- RuAl (ruthenium aluminide) in #221, step running parallel to [010] on Al-terminated (100) terraces, one-layer step without reconstruction, taken from a (201) vicinal with 6.0 Å terraces, most stable PBEsol edge at the centre of the chemical potential window, lowest coordination at Al (CN 6), 0.5 more Al per period along the step than bulk and terraces account for, reported for the Al atom of CN 9, counting neighbours out to 3.09 Å: GGA-PBEsol outward displacement from the bulk site (normal to the vicinal surface) -0.18 Å, mean change in its bond lengths from the bulk -2.3 %
- α-cristobalite SiO2(101) with 4.9 single silanols per nm², N atom (in C9H17HfN2; bonded to 2 C and Hf; accepting an H bond from O; one of 2 alike) of the adsorbed product of the step O-H* + HfCp(NMe2)3 → O-Hf(C5H5)(NMe2)2* + HNMe2, coverage 0.61 per nm²: PBEsol ΔSCF on r2SCAN+rVV10 geometries (remark: its lab check passed, but had no case like this; the product may have lower forms) core-level N 1s binding energy (from the vacuum level of the adsorbate-free surface, calibrated to one measured line) 403.69 eV